Compound, Symmetry, System, Method, Remark, Result
reaction Zr(Cp)* + H* → Zr* + CpH* on Al-terminated D023-ZrAl3(110), -, -, harmonic transition-state theory on RPBE//rev-vdW-DF2, "a lower minimum lies just before the saddle; only an estimate, as no saddle converged", "lg(k_f/s⁻¹) at 200 °C, site-normalised, unit coverages -25.7; lg(k_f/s⁻¹) at 300 °C, site-normalised, unit coverages -18.9; lg(k_f/s⁻¹) at 400 °C, site-normalised, unit coverages -14.1"
baddeleyite (zirconium(IV) oxide), -, "Sn incorporated on the Zr sublattice (SnZr), charge -1, spin 1/2, about C1 symmetry, nucleus: O with 2 Zr at 2.03 to 2.12 Å and 1 Sn at 2.10 Å, 2.1 Å from the atom with the most spin", r2SCAN on HSE06 geometries, this charge is never the stable one; in a test radical the isotropic part was over 25% off the all-electron value, isotropic ¹⁷O hyperfine constant A_iso -72.8 MHz; ¹⁷O anisotropic hfi parameter (A∥ − a)/2 -8.86 MHz
aqueous-phase hydrolysis of the Si-O linkage by H₃O⁺ in the Si(OH)₃-OSiH₃ cluster representing SiO₂, -, "extra explicit waters: 6, etchant: 1 M, mechanism: associative", r2SCAN-D4/SMD//B3LYP-D4, "this method missed its lab check; probably too high, as the hydronium must stay beside the bond", "relative Gibbs energy of the pre-reactive complex (25 °C, separated reactants as zero) 11.9 kJ/mol; ΔG‡(TS1) vs. separated reactants (Si–O formation, 25 °C) 56.8 kJ/mol; ΔG(INT) vs. separated reactants (adduct, 25 °C) 50.8 kJ/mol; Gibbs free energy ΔG at 25 °C of the second transition state, involving cleavage of the Si–O bond and 2 hydrogen transfers, referenced to infinitely separated reactants 65.3 kJ/mol; free energy of the product complex with respect to the isolated reactants at 25 °C 28.9 kJ/mol"
clean germanium (100) surface with p(2×2) dimer buckling, -, "band of the antisymmetric C-H stretch of CH3 bonded to N (the higher in wavenumber of 2 such; 11 modes per cell) at the reacting site after the step Hf(NMe2)4 → Hf(NMe2)3* + NMe2*, A_cell = 1.3 nm²", r2SCAN+rVV10, the product may have lower forms, harmonic vibrational frequency of the band's lowest mode 3019 cm⁻¹; harmonic wave number of the uppermost mode in the band 3110 cm⁻¹; harmonic frequency (E ⊥ surface) 3041 cm⁻¹; harmonic IR band position for light polarized parallel to the surface 3055 cm⁻¹
bare W(100), -, "one impact of a neutral 25 eV He atom, incident along the normal, on a line that passes 1.45 Å from W at the top and 1.70 Å from W at the top, slab at 0 K", RPBE on r2SCAN geometries, "not checked against measurements; one trajectory, not a mean; too near zero to tell its sign", "energy of the relaxed post-impact slab and all outgoing species at rest, relative to the initial slab plus the isolated projectile -0.10 eV"
monoclinic hafnium(IV) oxide, #14, "vacancy–La complex (VO–LaHf), charge -1, on the O site with 3 Hf at 2.04 to 2.14 Å, atom: Hf with 6 O at 2.08 to 2.34 Å, 2.0 Å from the defect", HSE06 ΔSCF on r2SCAN geometries, "such values missed their lab check, which had only other elements; the frozen core may make Hf's shifts 10 to 20% too large", Hf 4f binding energy shift with respect to the pristine bulk -0.90 eV
cubic Au (gold), #225, "Te replacing Au at the coherent twin interface with (111) twin plane, ΔE = E(site) − E(bulk site)", PBEsol on rescaled r2SCAN geometries (VASP), not checked against measurements, site energy at 0.0 Å from the fault center (hexagonal stacking) -0.078 eV; relative energy of the site with local cubic stacking at a distance of 2.4 Å from the middle of the fault -0.072 eV
a free-standing (111) film of 6 cation layers cut from monoclinic (P21/c) ZrO2, -, "bare, doped with 2 Gd for Zr and 1 O vacancy per 49 Å² cell, dopants in the outermost cation layer", one-shot HSE06 on r2SCAN+rVV10 orbitals and geometries, the same calculation in r2SCAN+rVV10 missed its lab check, segregation energy relative to the film center (negative if favorable) -0.922 eV per Gd
clean wurtzite ZnO(10-10) surface, -, "etch step *OH + *OH → *O + H2O(g) (H2O forming from OH and a neighbouring OH; once the site has reacted with 2 HBr), 1.34 nm² slab model", HSE06-D3(BJ)//r2SCAN+rVV10, not checked against measurements; the initial surface may have a lower form, reaction energy for infinitely separated products 2.13 eV; reaction energy to the pre-desorption adsorbed state 1.21 eV
interstitial oxygen near the interface between Si₂N₂O and Si(001), -, "0.3 Å into the Si from interface 2, bonded to 2 Si at charge 0, bonded to 2 Si at charge -2", r2SCAN, one site in one model; one charge is only metastable; its rebonding leaves an atom further out short of a bond; the defect moves or rebonds away from this site; the same calculation in HSE06 missed its lab check, energy of the 0/-1 charge transition level above the valence-band maximum of silicon 2.14 eV
the reaction C2H5* → CH3* + CH2* on Al-terminated NiAl(100), -, -, r2SCAN+rVV10//rev-vdW-DF2, the same calculation in rev-vdW-DF2 missed its lab check, energy barrier for the surface reaction from the adsorbed initial state 1.81 eV
bare MgO(100), -, "ordered monolayer of the sulfonic acid C10H5F17O3S (R-SO3H → RSO3* + H*, R = 1H,1H,2H,2H-perfluorodecyl, H* on a surface anion), 2.84 molecules per nm², 1 per cell", r2SCAN+rVV10 on rev-vdW-DF2 geometries, not checked against measurements, "per-molecule reaction energy ΔE_r (from the uncoated surface and gaseous reactant, ΔE_r < 0 favorable) -3.08 eV"
aluminum-doped CdTe (F-43m) with a dopant concentration of 4.5×10²⁰ atoms/cm³ (3.12% of the cadmium replaced), -, "periodically repeated neutral impurity, at the pure host's r2SCAN+rVV10 lattice constants, SOC not included", LAK on r2SCAN geometries, the same calculation in HSE06 missed its lab check; the sampled k-points may miss some valleys, absorption-edge blueshift for the pristine host with as many added electrons and a uniform compensating background 1.075 eV; conductivity effective mass of the undoped host with an equal electron concentration in jellium 0.356 mₑ; unscreened plasma frequency of the undoped host with the same number of electrons in a jellium background 1.32 eV
zinc-blende Si₀.₅Ge₀.₅, #216, "Cd incorporated on the Si sublattice (CdSi), an ordered alloy, charge -1, spin 1/2, about Cs symmetry, nucleus: Ge with 3 Si at 2.36 to 2.39 Å and 1 Cd at 2.52 Å, 4.14 Å from the atom with the most spin, mean of 2 alike", r2SCAN on HSE06 geometries, sensitive to the k-mesh; the isotropic part lacks core polarization, isotropic ⁷³Ge hyperfine constant -4.64 MHz; ⁷³Ge dipolar hyperfine constant T (A∥ = a_iso + 2T) -2.03 MHz
Zr-substituted Ruddlesden-Popper Sr₅Ti₄O₁₃ (1 Zr on Ti sites per 2 f.u.), -, "P1 symmetry, relaxed to zero stress", PBEsol, not checked against measurements, computed VBM–CBM gap 1.85 eV
the reaction (CH3)2NNH2* → N(CH3)2* + NH2* on Ru(0001) precovered with 9.8 NH per nm², -, 1.02 nm² cell, harmonic transition-state theory on r2SCAN+rVV10//rev-vdW-DF2, "the same calculation in rev-vdW-DF2 missed its lab check on clean surfaces' barriers; the layer rearranges into a higher form than its reference, and a lower one may exist; may be too fast, as any rise to the separated fragments isn't counted", log10 of the rate constant of the forward reaction in s⁻¹ at 200 °C 4.9; log10 of the rate constant of the forward reaction in s⁻¹ at 300 °C 5.9; log10 of the rate constant of the forward reaction in s⁻¹ at 400 °C 6.7
CaMgSi₂O₆ (amorphous), -, "reaction Ca-O + NH3 → Ca-NH2 + H-O of one molecule with one Ca-O bond, at one 2.36 Å bond picked as typical, with the attacked Ca bonded to 6 O, and the leaving O to 1 Si, 1 Mg and 1 Ca at angles of 104° and 129° to the bond, with the molecule beside it, before it reacts", r2SCAN+rVV10, a learned potential made the glass; other bonds change too, distance of the departing oxygen atom from the attacked calcium atom 2.37 Å; interatomic distance from the attacked Ca center to the N of the reacting molecule 3.23 Å; distance between the N of the molecule and the transferred H 1.02 Å; separation between the departing oxygen and the hydrogen being transferred 3.40 Å
clean niobium (110) surface, -, "reaction N2H4 → NHNH2* + H* (dissociative adsorption), lateral cell area of 1.23 nm²", r2SCAN+rVV10, this method missed its lab check on barriers, activation energy from the adsorbed state 0.37 eV; TS energy vs. separated reactants -1.36 eV; barrier for the reverse reaction 1.71 eV
ordered Hf₀.₅Zr₀.₅O₂, #7, "Si incorporated on the Hf sublattice (SiHf), total magnetic moment 1 μB for q = +1 and 0 μB for q = 0", HSE06, "it has rearranged away from the named sites; such barriers missed their lab check, and real ones can be far lower", "electron capture barrier E_b (classical, CCD, initial charge state q = +1) 1.36 eV"
Zn₂SiO₄ (amorphous), -, "reaction Zn-O + H2 → Zn-H + H-O of one molecule with one Zn-O bond, product configuration, at one 3.4 Å Zn–O bond chosen for a low transition state, attacked Zn bonded to 3 O, leaving O bonded to 1 Si and 1 Zn at 107° and 120° to it", r2SCAN+rVV10, a learned potential made the glass; other bonds change too; reducing the cations instead may be far more favourable; the attacked bond doesn't fully break, distance of the departing oxygen atom from the attacked zinc atom 3.42 Å; distance between the attacked Zn and the attacking H of the molecule 1.58 Å; distance between the attacking H of the molecule and the transferred H 1.29 Å; separation between the departing oxygen and the hydrogen being transferred 1.03 Å
hexagonal NbB₂ (niobium diboride), #191, Zn incorporated on the Nb sublattice (ZnNb), RPBE on r2SCAN geometries, not checked against measurements, dissolution energy of Zn with elemental bulk Zn and Nb as reference states 3.05 eV
a Si dangling bond (backed by two C and one O) near the interface of SiO2 on 3C-SiC(001), -, "0.8 Å into the 3C-SiC from interface 1, total charge 0, reaction: Si• + H2 → Si-H + H", HSE06, one path at one site in one model; may include a change elsewhere in the stack; the reactants have a lower arrangement; the products have a lower arrangement; this method missed its lab check, "reaction energy, ΔE 0.65 eV"
H₂O₂ on clean Cu₂O(111), -, "coverage 0.81 × 10¹⁴ cm⁻², molecular state", r2SCAN+rVV10, "at best metastable, as a reacted form is lower in r2SCAN+rVV10", "total Bader charge summed over the adsorbate atoms, net of nuclear charge 0.00 e; change in vacuum level on adsorption 0.03 eV"
hydroxylated h-La₂O₃(0001) with 10.0 OH nm⁻², -, "N atom (in C6H18N3Ta; bonded to 2 C and Ta; N-C 1.44 Å, N-Ta 2.08 Å; one of 2 alike) of the adsorbed product of the step O-H* + O-Ta(NMe2)4* → (O)2Ta(NMe2)3* + HNMe2 (earlier: Ta(NMe2)5 binds at O-H and loses NMe2 as HNMe2), coverage = 0.83/nm2", r2SCAN ΔSCF on r2SCAN+rVV10 geometries, "not checked against measurements; one of several forms of this termination; the surface is metastable, as it has a lower form; the product may have lower forms", "initial-state N 1s binding energy shift vs. N bonded to 2 C and Ta in gas-phase Ta(NMe2)5, mean of 5 such atoms -1.38 eV"
gaseous indium trichloride (InCl3), -, "In atom (bonded to 3 Cl), isolated-molecule calculation", all-electron r2SCAN ΔSCF on r2SCAN+rVV10 geometries, "its lab check passed, but lacked some of these elements", In 3d5/2 BE shift (ref. In with 3 C neighbors in InMe3 gas) 2.82 eV
aqueous-phase Ge–N bond scission by F⁻ in the model cluster GeF₃-NH₂ for the oxidised surface of germanium nitride, -, "extra explicit waters: 3, etchant: 1 M, mechanism: associative", ωB97M-V/SMD//B3LYP-D4, this method missed its lab check, "relative Gibbs energy of the pre-reactive complex (25 °C, separated reactants as zero) 26.7 kJ/mol; G_rel of the 1st intermediate (adduct, T = 25 °C, referenced to separated reactants) -11.9 kJ/mol; relative Gibbs energy of TS2 (2 H transfers, 25 °C, separated reactants = 0) 6.2 kJ/mol; relative free energy at 25 °C of the adduct formed as the second intermediate, with the sum of the isolated reactants set to zero -33.8 kJ/mol; TS3 Gibbs energy vs. free reactants (2 H transfers, 25 °C) -22.3 kJ/mol; ΔG(separated reactants → adduct IM3) at 25 °C -46.0 kJ/mol"
interstitial Cu atom close to the interface between SiO₂ and Si(001) (model no. 2), -, "2.7 Å into the Si from interface 1, bonded to 1 O + 6 Si at charge +1, bonded to 1 O + 1 Si at charge -1", HSE06, one site in one model; a metastable level; includes a wider rearrangement of the stack; its depth differs with its charge, "energy of the 0/-1 charge transition level above the valence-band maximum of silicon 0.80 eV; trap depth below the Si conduction band, 0/-1 transition 0.32 eV; (0/-1) charge transition level above the VBM of amorphous SiO₂ 4.56 eV; trap level (0/-1) below E_C of a-SiO₂ 2.91 eV"
"OH-covered β-Ga₂O₃(010) (terminal hydroxyl density 5.8 nm⁻², bridging hydroxyl density 5.8 nm⁻²)", -, "O atom (in C2F3O2; bonded to C, and to Ga of the surface; one of 2 alike) of the adsorbed product of the step OH* + CF3COOH → O2CCF3* + H2O, coverage = 0.73/nm2", PBEsol ΔSCF on r2SCAN+rVV10 geometries, not checked against measurements; the product may have lower forms, O 1s XPS chemical shift referenced to the O atom bonded to C in the free CF₃COOH molecule -2.01 eV
"initially bare Al(111), then modified (added Br: 1.2 per nm²)", -, "recoil ejection of AlBr from the surface, kick along the outward normal to the group AlBr as a whole, which has 6 Al-Al bonds to the surface and whose Al lies 2.37 Å below the highest atom, 0.83 nm² cell at 0 K, one trajectory after a recoil of 2.963 eV", r2SCAN molecular dynamics, -, greatest atomic displacement in the substrate at the instant the recoiling AlBr escapes 0.25 Å
(100)-oriented TiN with 5.6 × 10¹⁴ hydrogen atoms/cm² added to its bare surface, -, "recoil ejection of TiH from the surface, one trajectory at 0 K in a 0.71 nm² cell, TiH recoiling as a unit along the outward normal with 8.847 eV, having 4 Ti-N and 1 Ti-H bonds to the surface and its Ti 2.19 Å under the highest atom", r2SCAN molecular dynamics, -, magnetic moment enclosed by the atom-centred spheres of the TiH at a simulation time of 8.8 fs 0.00 Bohr magnetons; magnetic moment enclosed by the atom-centred spheres of the TiH at a simulation time of 18.97 fs 0.94 Bohr magnetons; magnetic moment enclosed by the atom-centred spheres of the TiH at a simulation time of 29.24 fs 1.39 Bohr magnetons; magnetic moment enclosed by the atom-centred spheres of the TiH at a simulation time of 42.74 fs 1.66 Bohr magnetons; magnetic moment enclosed by the atom-centred spheres of the TiH at a simulation time of 59.24 fs 1.94 Bohr magnetons; magnetic moment enclosed by the atom-centred spheres of the TiH at a simulation time of 78.74 fs 2.01 Bohr magnetons
4H-SiC, P63mc, "Ga on Si's site next to a vacancy of C, 4H polytype, charge 0, spin 1/2, on the hexagonal site of Si and the quasi-cubic site of C, about Cs symmetry, nucleus: Si with 3 C at 1.87 to 1.89 Å, with the most spin", HSE06, the isotropic part lacks core polarization, smallest-magnitude principal value of the ²⁹Si hyperfine tensor -346 MHz; ²⁹Si hyperfine parameter A_2 (principal values ordered by magnitude) -347 MHz; ²⁹Si A-tensor eigenvalue of greatest magnitude -489 MHz
anatase TiO₂ supercell of 16 formula units with 1 Nd and 1 Ta substituting for Ti, -, "most stable of the configurations tested, unstressed, P1 space group, axes in the ideal anatase setting with a ≤ b", r2SCAN+rVV10, "this method missed its lab check; functionals disagree on whether it's polar; the cell is polar, so this may be a frozen ferroelectric's response", ω_soft (E ∥ a) 265 cm⁻¹; frequency of the soft mode polarized along b 249 cm⁻¹; frequency of the soft mode polarized along c 299 cm⁻¹; relative weight of the soft mode in the phonon part of the permittivity (E ∥ a) 0.29; fractional soft-mode contribution to ε_ion along b 0.34; soft-mode dielectric strength normalised to the sum over all polar phonons (E ∥ c) 0.25